Computed values

Calculations on the reaction O-Zr(MeCp)2(OMe)* + H2O → O-Zr(MeCp)2(OH)* + MeOH (co-reactant's ligand exchange; following O-H* + Zr(MeCp)2Me(OMe) → O-Zr(MeCp)2(OMe)* + CH4; the grafted Zr is bonded to one O of the surface) on (101) face of α-cristobalite (SiO2) bearing 4.9 single silanols (≡Si–OH) per square nanometre (1.63 nm² supercell) with HSE06-D3(BJ)//r²SCAN+rVV10 yield a computed gap of the thin slab with its surface states (before the step) of 4.61 eV, a highest occupied level of the slab (before the step, relative to vacuum) of -5.89 eV, a lowest unoccupied level of the slab (before the step, relative to vacuum) of -1.28 eV, a computed gap of the thin slab with its surface states (at the transition state) of 5.08 eV, a computed gap of the thin slab with its surface states (after the step, with any gaseous product gone) of 5.08 eV and a highest occupied level of the slab (after the step, with any gaseous product gone, relative to vacuum) of -6.05 eV.
With r²SCAN+rVV10, we obtain for a loss peak (mostly the Si-H stretch of SiH bonded to three Si) in the infrared difference spectrum (after less before, reacting groups only, field normal to the surface, 20 cm-1 line width) of the step Cl* + H* → HCl(g) (at two top atoms that face each other across a trough (Ge-Cl and Ge-H)) on otherwise H-saturated Si(110) surface (cell area 1.3 nm²) (remark: the product may have lower forms) a harmonic wavenumber of 2180 cm-1.
Calculations on Ir(CH2CHCH2)3* → Ir(CH2CHCH2)2(CH2CHCH)* + H* on Ir(111) precovered with 5.6 CO/nm² (surface cell area 1.61 nm²) with rev-vdW-DF2 (remark: this method missed its lab check on clean surfaces' barriers; the barrier may be too high, as the path starts above the reactants' lowest state; the clean surface was searched harder than the layer; it binds differently on the clean surface) yield an energy of the transition state less that on the clean surface, both relative to the gas of 0.67 eV.
Calculations on the band of the up-and-down vibration of H bonded to three Mo (mixed with the in-plane vibration of H bonded to three Mo; one mode per cell) at the reacting site after the step AlHMe2 → AlMe2* + H* on pristine Mo(110) slab (cell area 1.1 nm²) with rev-vdW-DF2 (remark: such values missed their lab check in r2SCAN+rVV10; the product may have lower forms) yield a harmonic wavenumber of 1219 cm-1.
With HSE06 ΔSCF on r²SCAN+rVV10 geometries, we obtain for a Cl atom (in ClH2OSi; bonded to Si; accepting an H bond from O) of the adsorbed product of the step O-SiHCl2* + H2O → O-SiHCl(OH)* + HCl (earlier: SiHCl3 binds at O-H and loses Cl as HCl) on a-InGaZnO4 with OH coverage of 6.9 nm⁻² (adsorbed at a surface density of 0.86 × 10¹⁴ per cm²) (remark: not checked against measurements; one small patch, and a learned potential made the glass; the surface is metastable, as it has a lower form; the product may have lower forms) a core-level Cl 2p3/2 binding-energy shift (relative to Cl bonded to Si in gaseous SiHCl3) of -2.15 eV.
Calculations on a Nb-for-Mg substitution in MgO (total spin moment of 2 μB in the +1 charge state and 3 μB in the 0 charge state) with DFT-r2SCAN (remark: such energies were too low in their lab check) yield a vertical emission energy if radiative (electron capture at charge +1) of 0.60 eV, a vertical photoionization energy (electron release from charge 0) of 3.02 eV, a vertical emission energy if radiative (hole capture at charge 0) of 2.68 eV and a vertical photoionization energy (hole release from charge +1) of 5.09 eV.
Calculations on a Cl-for-O substitution adjacent to a La-for-Zr substitution in monoclinic ZrO2 (charge -1, spin 1/2, on the O site with 3 Zr at a mean 2.09 Å, about C1 symmetry, nucleus: Zr with 6 O at 2.05 to 2.30 Å and 1 Cl at 2.49 Å, with the most spin) with DD-PBE0 on HSE06 geometries (remark: hardly checked against measurements for such a metal; much of the isotropic part may be the PAW potential's error; the isotropic part is numerically unsure by about 3 MHz; the orbital term is left out, and may be large; the isotropic part lacks core polarization) yield an isotropic ⁹¹Zr hyperfine coupling a of 67.3 MHz.
Calculations on gaseous SOF3 (name: trifluorooxosulfur) with binary-encounter-Bethe (BEB) theory on G0W0 levels//ωB97X-D3(BJ) (remark: not checked against measurements) yield a total electron-impact ionization cross section at 12 eV of 0.00607 Å², a total electron-impact ionization cross section at 15 eV of 0.131 Å², a total electron-impact ionization cross section at 20 eV of 0.991 Å², a total electron-impact ionization cross section at 30 eV of 3.25 Å², a total electron-impact ionization cross section at 50 eV of 5.84 Å² and a total electron-impact ionization cross section at 70 eV of 6.95 Å².
Calculations on a surface Hf atom (bonded to 6 O, and to Cl of the adsorbate; 1.9 Å below the adsorbate-free surface's top heavy atom; one of 2 alike) beside the adsorbed product of the step O-MoCl4* + H2O → O-MoCl3(OH)* + HCl (earlier: MoCl5 binds at O-H and loses Cl as HCl) on hydroxylated monoclinic HfO2(-111), with 2.3 terminal OH and 2.3 bridging OH per nm² (coverage 0.76 per nm²) with PBEsol ΔSCF on r²SCAN+rVV10 geometries (remark: its lab check passed, but had no case like this; its calibration, in a metal, may not carry over; the product may have lower forms; less sure for a transition metal in a compound) yield a core-level Hf 4f7/2 binding energy (from the vacuum level of the adsorbate-free surface, calibrated to one measured line) of 21.05 eV.
Calculations on the initially bare NiSi(010) surface (Pnma, shortest axis b) at an adsorbed N coverage of 14.2 nm⁻² (1.13 nm² surface cell) with r²SCAN+rVV10 (remark: a rebuilt layer, which a real surface needn't reach; from a provisional projection; the starting surface has a lower form) yield a mean ICOHP of the intact back bonds to Ni before the modification (surface Si bonded to 3 N of the added atoms) of -1.94 eV and a mean ICOHP of the intact back bonds to Ni after the modification (surface Si bonded to 3 N of the added atoms) of -1.63 eV.
Calculations on the reaction Rh(CH2CHCHCH2)(Cp)* → Rh(CH2CHCHCH)(Cp)* + H* on Rh(100) with RPBE//rev-vdW-DF2 (remark: it probably has a faster way to split) yield an energy of the transition state relative to the gas-phase reactant of -0.63 eV.
Calculations on the gas-phase oxidative addition Ir(acac)(cod) + CH4 → IrH(acac)(CH3)(cod) (acac: acetylacetonate, cod: 1,5-cyclooctadiene) with PW6B95-D3(BJ)//ωB97X-D3(BJ) (remark: the same calculation in ωB97M-V missed its lab check on activation energies) yield an activation enthalpy at 298 K (from separated reactants, singlet path) of 140.6 kJ/mol.
Calculations on a surface Ru atom (bonded to H and 9 Ru; 1.2 Å below the adsorbate-free surface's top heavy atom) beside intact adsorbed Pt(MeCp)Me3 on Ru(0001), with a quarter layer of O in hcp hollows (2×2) (coverage 0.99 per nm²) with r²SCAN ΔSCF on r²SCAN+rVV10 geometries (remark: its lab check passed, but had no case like this; partly dissociated, with a bond stretched by over 18%) yield a core-level Ru 3d5/2 binding energy (from the Fermi level, calibrated to one measured line) of 279.60 eV, a core-level Ru 3d5/2 binding-energy shift (relative to the substrate's own line) of -0.39 eV, an initial-state part of the Ru 3d5/2 shift (relative to the substrate's own line) of -0.36 eV and a final-state (screening) part of the Ru 3d5/2 shift (relative to the substrate's own line) of -0.03 eV.
Calculations on the gas-phase reaction Zn(OAc)2 → Zn(OAc) + OAc with CCSD(T)//PBE0-D3(BJ) (remark: not checked against measurements; the program warned about an electronic state) yield a bond dissociation enthalpy at 298 K of 455.5 kJ/mol.
Calculations on a La-for-Zr substitution adjacent to a Si-for-Hf substitution in HfZrO4 (space group #7) (polar orthorhombic phase, Hf and Zr in alternate (001) planes, charge 0, spin 1/2, about C1 symmetry, nucleus: Hf with 7 O at 2.09 to 2.32 Å, 3.44 Å from the atom with the most spin) with r²SCAN on HSE06 geometries (remark: a lower, rearranged state exists) yield a net spin on the atom (in its Voronoi cell) of -0.003 electrons.
With PBEsol ΔSCF on r²SCAN+rVV10 geometries, we obtain for a Sn atom (in C3H9O3Sn; bonded to 3 O, and to 2 O of the surface) of the adsorbed product of the step O-H* + Sn(OMe)4 → O-Sn(OMe)3* + MeOH on hydroxylated wurtzite ZnO(0001), with 5.6 bridging OH per nm² (coverage 0.92 per nm²) (remark: not checked against measurements; the slab has an unscreened polarization field; the product may have lower forms) a core-level Sn 3d5/2 binding-energy shift (relative to Sn bonded to 4 O in gaseous Sn(OMe)4) of -3.22 eV.